Simulation summary

CuPd3O4 (No. 65), temperature: 300; Boltzmann equation in PET-MAD, on a structure that the potential relaxed and DFT didn't; κC/(κP + κC) at room temperature (phonon BTE, ML potential) 0.38 %; Γ_4ph/Γ_total of heat-carrying modes (300 K, BTE, ML potential) 8.8 %; phonon MFP at 50% of cumulative κL at room temperature from the Boltzmann transport equation with an MLIP 113.2 nm; phonon thermal conductivity along a at room temperature from the BTE with MLIP force constants 35.73 W/(m·K); phononic thermal conductivity κph parallel to the crystallographic b axis at room temperature from the BTE with a machine learning potential (MLP) 53.49 W/(m·K); c-axis κ_lat at room temperature from Boltzmann transport with a machine-learned force field 45.47 W/(m·K)
SmMoO3 (Pnma); DFT-r2SCAN; ρ 7.76 g/cm³; energy above the convex hull of competing phases 118 meV atom⁻¹
Na4Li2GeSbS2 (No. 139); vdW-DF3-opt2; heat of formation -0.8 eV atom⁻¹
MgTiRuSn (No. 216); DFT-r2SCAN; bulk modulus B 144 GPa
La2BeAl2O7 (No. 113); DFT-HSE06; calculated band gap Eg 6.2 eV
GaV3O6F2 (No. 25); r2SCAN+U; heat of formation -2.6 eV atom⁻¹
KCuO2 (Pmmm), (100) surface; DFT-r2SCAN; ionisation energy 2.9 eV
GeSb4S7 (No. 164); HSE06+D3; calculated band gap Eg 0.6 eV
Ba6ZrO8 (Fm-3m); r2SCAN+rVV10; cell volume per atom 21 Å³ per atom
Cs4CuTa3F22 (No. 2); r2SCAN+rVV10; magnetic moment per atom 0.0 Bohr magnetons per atom
Ba2AgP (No. 166); r2SCAN+rVV10; bulk modulus B 25 GPa
AsPO4(2-1-13) surface (No. 146); r2SCAN+rVV10 (remark: perhaps lowered by a distortion); surface formation energy 0.6 J m-2
ZnAl2SiN4 (No. 111); DFT-r2SCAN; heat of formation -1.2 eV atom⁻¹
Ga3OCl5 (P-1); r2SCAN+rVV10; heat of formation -1.4 eV atom⁻¹
Tb12P3Se10 (No. 146), wavelength: 555, thickness: 200; DFT-r2SCAN; lowest plasma energy Ep over electric-field directions 3.07 eV; plasma frequency anisotropy ωp,mid/ωp,max along the principal axes 0.85; optical transmission window width above the lowest-energy plasmon 0.00 eV; optical reflectance for 555 nm light 8 %; localised surface plasmon Q factor (−ε1/ε2) for 555 nm light 0.00; lightness in CIE L*a*b* colour space 39
GaSbO4 (No. 113), temperature: 300; Boltzmann equation in the hybrid HSE06; average lattice thermal conductivity at room temperature from the Boltzmann transport equation (HSE06) 24.58 W/(m·K); smallest eigenvalue of the HSE06 κl tensor at room temperature 23.5 W/(m·K); κph anisotropy ratio (max/min, 300 K, HSE06-BTE) 1.13; HSE06-BTE average phonon linewidth normalized by frequency at room temperature 1.09 %; κC/(κP + κC) at room temperature (phonon BTE, HSE06) 1.56 %
Mg2AlTaN4 (No. 7); DFT-r2SCAN; calculated band gap Eg 4.0 eV
TaIrGe (F-43m); DFT-r2SCAN; bulk modulus B 216 GPa
Ti2SiC MAX phase(10-12) surface; DFT-r2SCAN; E_vac − EF 3.3 eV
Cs4Fe3AuAl3H18 (No. 2); r2SCAN+rVV10; magnetic moment per atom 0.0 Bohr magnetons per atom
Ag2CdSnTe4 (No. 82), temperature: 300; Boltzmann equation in r2SCAN; average lattice thermal conductivity at room temperature from the Boltzmann transport equation with r2SCAN 1.35 W/(m·K); 300 K lattice thermal conductivity (LTC) in the lowest-κ direction from r2SCAN Boltzmann transport calculations 1.33 W/(m·K); κL anisotropy (max/min) at room temperature from the r²SCAN phonon BTE 1.05; mean relative phonon linewidth at room temperature (BTE, r2SCAN) 5.63 %; fraction of the phonon thermal conductivity carried by interband tunneling at room temperature (r2SCAN BTE) 6.36 %
CoCrO3 (R-3), (01-15) surface; DFT-r2SCAN; surface formation energy 1.9 J m-2
Cd4Sn3 (No. 166); DFT-r2SCAN; cell volume per atom 25 Å³ per atom
BiIn3Te4 (No. 139); r2SCAN+rVV10; calculated band gap Eg 0.0 eV